{"compound": "wurtzite GaN", "space_group": "P63mc", "system": "As on N's site next to B on Ga's site, charge +2, C1 symmetry, local vibrational mode: the highest of 8", "method": "RPBE at r²SCAN's lattice", "harmonic vibrational frequency [cm-1]": 942}
{"compound": "Ni2 Si1", "space_group": "Pnma", "system": "In solute, Δμ_i ≤ 0 and vacancy E_f ≥ 0 as the only bounds on the rich limits, no limits from other compounds", "method": "optB86b-vdW on r²SCAN geometries", "remark": "not checked against measurements", "Q_int (equilibrium, Ni-rich, from the most stable site) [eV]": 6.35, "Q_int (equilibrium, Si-rich, from the most stable site) [eV]": 4.74}
{"compound": "tetragonal rutile SnO2", "system": "N_O–N_O, charge +1, spin 1/2, about C1 symmetry, nucleus: Sn with 5 O at 2.03 to 2.08 Å and 1 N at 2.13 Å, 2.13 Å from the atom with the most spin", "method": "r²SCAN on HSE06 geometries", "remark": "this charge is never the stable one; the isotropic part lacks core polarization", "¹¹⁹Sn isotropic hyperfine parameter [MHz]": 375, "anisotropic part (A∥ − a)/2 of the ¹¹⁹Sn hyperfine interaction [MHz]": 9.52}
{"compound": "homogeneous gas-phase protolytic reaction between Hf(OH)F3 and H2O producing Hf(OH)2F2 and HF", "method": "ωB97X-D3(BJ)", "length of the reacting Hf–F bond in the first reactant [Å]": 1.91, "Mayer's bond order for the reacting hafnium-fluorine bond in the first-listed reactant": 0.96, "q_Hirshfeld(Hf) in the first reactant [e]": 1.01, "length of the reacting H–O bond in the second reactant [Å]": 0.96, "Mayer's bond order for the reacting hydrogen-oxygen bond in the second-listed reactant": 1.00}